First-principles data

According to r²SCAN shifted to the HSE06 gap, RaEu2PdO5 (P4/mbm, No. 127) has a calculated blueshift of the absorption onset from the bandgap of 0.04 eV, an E_onset (direct absorption, α = 10/μm) of 2.34 eV, an α at 589 nm (direct transitions only) of 0.00 per μm and a photovoltaic efficiency limit of a 0.5 μm film from direct optical transitions of 15.7 %. According to r²SCAN shifted to the HSE06 gap, Rb3Sr2PtO6 (C2/m) has a calculated blueshift of the absorption onset from the bandgap of 0.00 eV, an E_onset (direct absorption, α = 10/μm) of 1.30 eV and a photovoltaic efficiency limit of a 0.5 μm film from direct optical transitions of 28.4 %. According to r²SCAN shifted to the HSE06 gap + spin-orbit coupling, Pb3Te2Cl2 (C2/m) has a calculated blueshift of the absorption onset from the bandgap of 0.00 eV, an E_onset (direct absorption, α = 10/μm) of 1.75 eV, an α at 589 nm (direct transitions only) of 39 per μm and a photovoltaic efficiency limit of a 0.5 μm film from direct optical transitions of 27.5 %. At the r²SCAN shifted to the HSE06 gap level, In2S3 (C2/m) shows a calculated blueshift of the absorption onset from the bandgap of 0.36 eV, an E_onset (direct absorption, α = 10/μm) of 3.13 eV, an α at 589 nm (direct transitions only) of 1.9 per μm and a photovoltaic efficiency limit of a 0.5 μm film from direct optical transitions of 23.3 %. At the r²SCAN+rVV10 shifted to the HSE06 gap level, C8H20N14Ni (P-1, No. 2) shows a calculated blueshift of the absorption onset from the bandgap of 0.11 eV, an E_onset (direct absorption, α = 10/μm) of 3.30 eV, an α at 589 nm (direct transitions only) of 0.00 per μm and a photovoltaic efficiency limit of a 0.5 μm film from direct optical transitions of 8.4 %. At the r²SCAN+rVV10 shifted to the HSE06 gap level, C12H10Cd2N16 (P-1, No. 2) shows a calculated blueshift of the absorption onset from the bandgap of 0.02 eV, an E_onset (direct absorption, α = 10/μm) of 3.03 eV, an α at 589 nm (direct transitions only) of 0.00 per μm and a photovoltaic efficiency limit of a 0.5 μm film from direct optical transitions of 10.4 %. According to r²SCAN shifted to the HSE06 gap, CdTh2N2Se2 (P4_2/nmc, No. 137) has a calculated blueshift of the absorption onset from the bandgap of 0.06 eV, an E_onset (direct absorption, α = 10/μm) of 3.37 eV, an α at 589 nm (direct transitions only) of 0.00 per μm and a photovoltaic efficiency limit of a 0.5 μm film from direct optical transitions of 12.2 %. At the r²SCAN+rVV10 shifted to the HSE06 gap level, C6H6Li2O6 (C2/m) shows a calculated blueshift of the absorption onset from the bandgap of 0.02 eV, an E_onset (direct absorption, α = 10/μm) of 2.47 eV, an α at 589 nm (direct transitions only) of 0.00 per μm and a photovoltaic efficiency limit of a 0.5 μm film from direct optical transitions of 13.6 %.